Simulation summary

YVO4 (I41/amd) | HSE06+BSE | ground-state direct-exciton binding energy 1.082 eV | photon energy of the first optically allowed exciton resonance 3.924 eV | index of refraction at 589 nm (excitons included) 2.118; vs measured: refractive index = 1.98 (zircon type, at 589 nm, synthetic)
Cr1 Ru1 Ta1 Ti1 (P4mm) | PBEsol | aggregate compressional wave velocity VP 5.668 km s⁻¹ | transverse elastic wave velocity in the polycrystal 2.924 km s⁻¹ | Debye characteristic temperature from elastic data 401.2 K
AuCd (R-3m), on the lattice of AuAg | r2SCAN | mean distance to the closest neighbouring atom 2.898 Å | average distance from the Cd site to its 12 nearest neighbors 2.910 Å
Ga2Al2N3P (P3m1) | r2SCAN | min. optical phonon freq. at Γ (imag. as negative) 78.61 1/cm
Li1 Ru2 W1 (Fm-3m) | HSE06 (remark: doubtful: it includes the strain energy of another functional's geometry) | enthalpy of formation -0.11 eV/atom
Ag1 N2 P1 (I-42d) | LDA (remark: without LO-TO splitting) | highest optical phonon frequency at Γ 1074 1/cm
Co1 Ir1 Nb1 (P63/mmc), under 4 GPa pressure | PBEsol | computed electronic band gap 0.00 eV
Ir2RhPt (I-4m2) | LDA | V/N 14.0 Å^3/atom
Ca1 Cs2 S1 Te1 (Ima2) | HSE06 | computed electronic band gap 2.97 eV
Be2 S4 Se1 Zn3 (I-4m2) | PBE0+SOC | computed Eg (direct) 4.502 eV
Ga1 Na1 S2 (P-3m1) | PET-MAD-S 1.6 (machine-learned potential) | min. optical phonon freq. at Γ (imag. as negative) 113.1 1/cm | directionally averaged lattice thermal conductivity κL at 300 K 2.651 W m-1 K-1 | κL perpendicular to c at 300 K 2.934 W m-1 K-1 | c-axis κ_lat at 300 K 2.084 W m-1 K-1 | average κL at 300 K (isotopically pure) 2.655 W m-1 K-1
Nb1 O4 Y1 (I41/amd) | PBEsol | min. optical phonon freq. at Γ (imag. as negative) 82.95 1/cm | average electronic part of the relative permittivity 4.085 | static refractive index n(0) averaged over directions 2.021 | Δn (ne − no) 0.163
double antiperovskite Na6OSI2 | RS-DDH | computed Eg (direct) 4.223 eV
Al1 Mo1 W1 (Cmcm) | vdW-DF2 | density of states N(E) averaged over approximately EF ± 0.2 eV 0.603 states/eV per atom
N1 Ni3 Sn1 (Pm-3m), (111) in-plane biaxial strain of +1.5% | LDA | density of states N(E) averaged over approximately EF ± 0.2 eV 0.776 states/eV per atom
Ag1 Au1 Ga4 In2 La2 (C2), (001) in-plane biaxial strain of +0.8% | r2SCAN | density of states N(E) averaged over approximately EF ± 0.2 eV 0.284 states/eV per atom | strain energy per atom 1.435 meV per atom | average in-plane stress (σxx + σyy)/2 (tensile > 0) 1.139 GPa
LaPtGeN (P4/nmm) | PBEsol | phonon-limited in-plane resistivity ρab at 300 K 64.06 uOhm cm | phonon-limited resistivity along the c axis at 300 K 37.92 uOhm cm | λe-ph 0.424 | electronic mean free path at T = 300 K 4.840 nm
K2Pt3Se4 (Fmmm) | rSCAN | hole effective mass (harmonic mean over directions) 0.691 m0
Ag1 Al2 C2 Cl8 Cu1 O2 (P1), +0.75% uniaxial deformation along [010] | rVV10 | computed electronic band gap 3.40 eV
GaAl2B2Sb5 (R3m), -1.5% uniaxial strain along [0001], other dimensions held | r2SCAN | strain energy per atom 2.689 meV per atom | axial stress under uniaxial loading (tensile positive) -2.361 GPa
Ca1 Se2 (C2/c) | LDA | V/N 24.0 Å^3/atom
Tl2MoO2S2 (C2/c) | HSE06 | average distance from the Tl site to its 3 nearest neighbors 2.984 Å
Cl4 Cs1 Pd1 Rb1 (Pmmm) | N12 (remark: without LO-TO splitting) | highest optical phonon frequency at Γ 317 1/cm
Ge2 N2 O1 (Cmc21) | r2SCAN | computed electronic band gap 3.33 eV
Cl6 Ge2 Ni1 (P-3) | rVV10 | enthalpy of formation -0.94 eV/atom
SnMoTe4 (Pmmn) | rVV10 | density of states N(E) averaged over approximately EF ± 0.4 eV 0.673 states/eV per atom | Hill shear modulus 13.92 GPa | Young's modulus E in the Hill approximation 36.85 GPa | isotropic Poisson ratio (VRH) 0.323
Ba3 S2 Se1 (P-3m1) | r2SCAN | V/N 34.3 Å^3/atom
K2CuGaF6 (C2/m) | r2SCAN | εs 4.2
Ag1 H2 I4 Rb1 (I222) | vdW-DF3-opt2 | min. optical phonon freq. at Γ (imag. as negative) 15.82 1/cm
Hg1 Se2 Sn1 (P63mc) | LDA | Hill shear modulus 9.07 GPa | Young's modulus E in the Hill approximation 25.03 GPa | C11 39.55 GPa | C12 28.56 GPa | C13 24.77 GPa | C33 96.90 GPa
Ga3 In2 P2 Sb3 (R3m), lattice parameters set to In2Ga3P2As3 values | r2SCAN | mean distance to the closest neighbouring atom 2.432 Å | average distance from the Sb site to its 4 nearest neighbors 2.556 Å
Ag6 Au1 Li1 Pt4 (I4/mmm) | HSE12s (remark: doubtful) | density of states N(E) averaged over approximately EF ± 0.4 eV 0.271 states/eV per atom